| formula | system | method | remark | IP [eV] |
|---|---|---|---|---|
| In3GaTe4 | freestanding sheet, uniaxially strained by -1.5% along a shortest lattice vector | DFT (PBEsol) | doubtful | 5.4 |
| Sn4Se3Te | freestanding sheet | DFT (r2SCAN) | - | 4.6 |
| TaReS2Se2 | freestanding sheet | DFT-LDA | doubtful | 6.0 |
| InSe | freestanding sheet | HSE06@PBE | - | 6.4 |
| SnGeBi4Se8 | freestanding sheet, in-plane strain: +2%, biaxial | mTASK | doubtful | 5.9 |
| AlSe | freestanding sheet | DFT (r2SCAN) | - | 6.0 |
| CrOCl | freestanding sheet, uniaxially strained in-plane by +0.5%, normal to a shortest lattice vector | PBEsol+U | - | 6.9 |
| TlF | freestanding sheet | HSEsol | - | 6.5 |